Simulation summary

compound & space group & theory & result \\
\hline
Ag2Ga2SeS3 & C2 & hybrid DFT (HSE06) & ΔE$_f$ -0.62 eV atom⁻¹ \\
Li1 O6 Sb1 Te1 & R3 & diffusion Monte Carlo on cohesion (with LDA's fixed nodes) & diffusion Monte Carlo cohesive energy 3.91 eV atom⁻¹ \\
As4 Cd2 Ge1 Si1 & I$\bar{4}$ & DFT (r2SCAN) & shear modulus G 33 GPa; Young's modulus 84 GPa \\
Al2 C1 S1 & R$\bar{3}$m & hybrid DFT (HSE06) & computed band-gap energy 3.29 eV \\